DFT results

We ran PET-OMat-S (machine-learned potential) on TlHfS2Cl [P21/m] and found that its formation enthalpy is -1.41 eV atom⁻¹.
When Na3Sr2CaAsSb2 [Amm2] is calculated with DFT (r2SCAN), the formation enthalpy is -1.02 eV atom⁻¹.
We ran hybrid DFT (HSE06) on Co4Ir2Ni3 [C2/m] (remark: doubtful: the cell isn't fully relaxed) and found that its formation enthalpy is -0.12 eV atom⁻¹.
When YCuSi [No. 189] is calculated with DFT (r2SCAN), the formation enthalpy is -0.65 eV atom⁻¹.
When Hf4LiCu [No. 65] is calculated with DFT-PBEsol, the formation enthalpy is -0.01 eV atom⁻¹.
When BaSn3Te4 [No. 221] is calculated with DFT (r2SCAN), the formation enthalpy is -0.64 eV atom⁻¹.
We ran DFT (r2SCAN) on Ba2MgAs2 [Cmc21] and found that its formation enthalpy is -1.27 eV atom⁻¹.
Experiment gives BaMoO4 (I41/a) a formation enthalpy of -370 kcal/mol (298 K). We ran DFT-PBEsol on barium molybdate [No. 11] and found that its formation enthalpy is -2.59 eV atom⁻¹.
When MgCd4ZnTe6 [No. 156] is calculated with DFT-PBEsol, the formation enthalpy is -0.44 eV atom⁻¹.
When AsSeBr [P63mc] is calculated with r2SCAN+D3(BJ), the formation enthalpy is -0.38 eV atom⁻¹.
We ran DFT (LDA) on LaMnSbO6 [No. 149] (remark: doubtful: it includes the strain energy of another functional's geometry) and found that its formation enthalpy is -2.34 eV atom⁻¹.
When PbSnSSe [No. 10] is calculated with hybrid DFT (HSE06), the formation enthalpy is -0.46 eV atom⁻¹.
When ScLuTe3 [Cmc21] is calculated with HSE06+D3(BJ), the formation enthalpy is -1.46 eV atom⁻¹.
When RbYIn2Br6 [No. 146] is calculated with DFT (r2SCAN), the formation enthalpy is -1.67 eV atom⁻¹.
When PbMgSeTe [No. 160] is calculated with DFT-PBEsol, the formation enthalpy is -0.71 eV atom⁻¹.
We ran hybrid DFT (HSE06) on Cd3ZnSe4 [I-42m] and found that its formation enthalpy is -0.78 eV atom⁻¹.
When CsGaTe2 [No. 5] is calculated with DFT (LDA) (remark: doubtful: it includes the strain energy of another functional's geometry), the formation enthalpy is -0.66 eV atom⁻¹.
When IrRhZnGa [No. 216] is calculated with optB86b-vdW, the formation enthalpy is -0.48 eV atom⁻¹.
We ran DFT-PBEsol on RhCu2Al3 [No. 164] and found that its formation enthalpy is -0.53 eV atom⁻¹.
When TaNbGe [No. 107] is calculated with hybrid DFT (HSE06) (remark: doubtful: it includes the strain energy of another functional's geometry), the formation enthalpy is -0.31 eV atom⁻¹.
We ran PET-MAD-S 1.6 (machine-learned potential) on Ti3Au [No. 139] and found that its formation enthalpy is -0.28 eV atom⁻¹.
We ran DFT-PBEsol on Zr2Zn [C2/m] and found that its formation enthalpy is -0.18 eV atom⁻¹.
We ran SevenNet-0 (machine-learned potential) on WTaGe2Si2 [Cm] and found that its formation enthalpy is -0.25 eV atom⁻¹.
When K2CsI2Br [No. 71] is calculated with DFT-PBEsol, the formation enthalpy is -1.71 eV atom⁻¹.